Computed values

HSE06 on r2SCAN geometries run on amorphous InGaZnO_x (In/Ga/Zn molar ratio 4/2/3), O atom (of a hydroxyl; neighbours In at 2.11 Å (which has 6 O), In at 2.24 Å (6 O); H at 0.983 Å; 0.98 Å from the defect) at interstitial H (charge -1; as a hydroxyl; nearest metals In at 2.4 Å, In at 2.5 Å, Ga at 2.9 Å, Ga at 2.9 Å and In at 3.1 Å) (remark: such values missed their lab check; a learned potential made the glass; it may ionize in a larger cell; metals trap two of the electrons, and in HSE06 such forms are almost never as stable as charge +1; includes a lasting rearrangement of the glass) finished: quadrupole coupling C_Q of ¹⁷O = 6.25 MHz, field-gradient asymmetry η = 0.63
PBEsol on rescaled r2SCAN geometries run on titanium trialuminide [#139], freestanding 0.64-nm-thick (001)-oriented thin film, D022 structure, 3 atomic layers, both faces Al-terminated finished: density of states at the Fermi level = 0.586 states/(eV atom)
r2SCAN+rVV10 run on trifluoroacetylacetone (enol) adsorbed on Ru(0001), with a full layer of H in fcc hollows, coverage 0.99 per nm², intact finished: deformation energy of the surface = 0.00 eV, deformation energy of the adsorbate = 0.01 eV, interaction energy of the deformed adsorbate and surface = -0.67 eV, nonlocal dispersion term of the adsorption energy = -0.52 eV
binary-encounter-Bethe (BEB) theory on Hartree-Fock orbitals with an ωB97M-V threshold run on gaseous Ir(MeCp)(C4H6), name: (butadiene)(methylcyclopentadienyl)iridium (remark: not checked against measurements; Hartree-Fock's electronic state may differ from DFT's) finished: peak total electron-impact ionization cross section = 29.1 Å², electron energy at the peak of the ionization cross section = 74 eV
r2SCAN-D4//ωB97X-D3(BJ) run on gaseous SiFI, name: fluoroiodosilylene finished: adiabatic ionization energy = 9.21 eV
r2SCAN ΔSCF on r2SCAN+rVV10 geometries run on clean Co(0001) surface, surface Co atom (bonded to 9 Co, and to N and Si of the adsorbate; 0.2 Å above the adsorbate-free surface's top heavy atom; one of 2 alike) beside reacted SiH(NMe2)3 (split into C6H18N3Si (on Co) and H (on Co)), adsorption density 1.19 nm⁻² (remark: its lab check passed, but had no case like this; its calibration, in a metal, may not carry over; other products may be lower; about the mean of a spin-split line) finished: core-level Co 2p3/2 binding energy (from the Fermi level, calibrated to one measured line) = 778.41 eV
binary-encounter-Bethe (BEB) theory on Hartree-Fock orbitals with an ωB97M-V threshold run on gaseous Mo(PF3)3, name: tris(trifluorophosphine)molybdenum (remark: not checked against measurements; Hartree-Fock's electronic state may differ from DFT's) finished: electron-impact ionization rate coefficient (Maxwellian electrons, kT = 2 eV) = 5.8e-16 m³/s, electron-impact ionization rate coefficient (Maxwellian electrons, kT = 3 eV) = 3.7e-15 m³/s, electron-impact ionization rate coefficient (Maxwellian electrons, kT = 5 eV) = 2.1e-14 m³/s, electron-impact ionization rate coefficient (Maxwellian electrons, kT = 10 eV) = 1.1e-13 m³/s
PBEsol on HSE06 geometries run on β-gallia [#12], Zn at the Ga position, charge 0, spin 1/2, on the Ga site with 4 O at a mean 1.84 Å, about Cs symmetry, nucleus: Ga with 6 O at 1.92 to 2.08 Å, 2.05 Å from the atom with the most spin, mean of 2 alike (remark: the isotropic part lacks core polarization) finished: isotropic ⁶⁹Ga hyperfine coupling a = -49.7 MHz, axial ⁶⁹Ga hyperfine coupling b (A∥ = a + 2b) = -0.60 MHz
HISS run on SiO2 on Si(001) (model 2), Si dangling bond (backed by three Si, a model of the Pb1 centre) near the interface, 1.1 Å into the Si from interface 2, total charge 0, reaction: Si• + H2 → Si-H + H (remark: one path at one site in one model; the released atom ends up bonded, not free; the same calculation in HSE06 missed its lab check) finished: energy of the initial state relative to the neutral dangling bond alone and H2 in the gas = 0.20 eV, energy of the transition state relative to the neutral dangling bond alone and H2 in the gas = 1.40 eV, energy of the final state relative to the neutral dangling bond alone and H2 in the gas = 0.61 eV, reaction energy from separated reactants to separated products = 1.15 eV
RPBE on r2SCAN geometries run on pentatitanium trisilicide [#193], Na at the Ti position, lowest of the nonequivalent sites, elemental-reference or zero-vacancy-energy bounds for the rich limits, equilibrium with other compounds disregarded (remark: not checked against measurements) finished: solution energy (Ti-rich, Na from bulk Na) = 2.85 eV, solution energy (Si-rich, Na from bulk Na) = 1.65 eV
HSE run on m-hafnium dioxide, interstitial Ru, charge -1, spin 1/2, about C1 symmetry, nucleus: O with 4 Hf at 2.18 to 2.32 Å and 1 Ru at 2.28 Å, 2.28 Å from the atom with the most spin (remark: this charge is never the stable one) finished: isotropic ¹⁷O hyperfine coupling a = -75.7 MHz, axial ¹⁷O hyperfine coupling b (A∥ = a + 2b) = -11.6 MHz, quadrupole coupling eQVzz/h of ¹⁷O = -1.63 MHz, field-gradient asymmetry η = 0.36, net spin on the atom (in its Voronoi cell) = 0.078 electrons, net s spin on the atom (in its PAW sphere) = 0.009 electrons
optB88-vdW//r2SCAN+rVV10 run on amorphous SiO2 with a methylated surface, used as a model of SiOCH, having 2.8 Si-CH3 and 1.4 OH per square nanometer, reaction O-[C10H23Si]* + Ru(EtCp)2 → O-Ru(EtCp)* + [C10H23Si]EtCp (Ru(EtCp)2 = bis(ethylcyclopentadienyl)ruthenium) at a full inhibitor layer of (dimethylamino)dimethyl(octyl)silane (bound by SiMe2(nOct)(NMe2) + H* → SiC10H23* + C2H7N; 0.7 per nm²), in-plane cell area 1.45 nm² (remark: not checked against measurements; a higher saddle may lie on the way; from a constrained structure, not a true saddle; one patch of a glass that a learned potential made; the slab may have a lower form) finished: transition-state energy (relative to the separated reactants) = 2.52 eV, activation barrier (from the adsorbed state) = 3.45 eV
r²SCAN run on osmium [#194], substitutional W dopant finished: Bader charge of W = 1.08 e, magnetic moment of W = 0.0 μB, relaxation volume = 1.7 Å³, shortest W-Os distance = 2.68 Å
rev-vdW-DF2 run on Pt_2 on single-layer WSe2, no chemical reaction with the support (remark: the same calculation in r2SCAN+rVV10 missed its lab check; the flat form isn't level) finished: energy of the heaped or upright form less the flat-lying form = 0.20 eV
rev-vdW-DF2 run on Br substituting for one Si atom in the top layer of the Co/Si-terminated CoSi(100) surface, Br moves off-site on relaxation finished: height of Br above the clean surface's top atoms = 1.21 Å, displacement of Br from the lattice site = 1.54 Å, distance from Br to the nearest Co = 2.39 Å, Bader charge of Br = -0.38 e, largest displacement of a host atom = 0.11 Å
r2SCAN + Boltzmann transport with electron-phonon scattering run on Ni3Sn [P63/mmc] (remark: this method missed its lab check on Hall coefficients for a constant mean free path; so anisotropic that a polycrystal's value can lie far from the mean) finished: ordinary weak-field Hall coefficient at 295 K (negative if electron-like) (field along a) = -0.659 ×10⁻¹⁰ m³/C, ordinary weak-field Hall coefficient at 295 K (negative if electron-like) (field along c) = 1.81 ×10⁻¹⁰ m³/C, ordinary weak-field Hall coefficient at 295 K (negative if electron-like) (averaged over directions) = 0.163 ×10⁻¹⁰ m³/C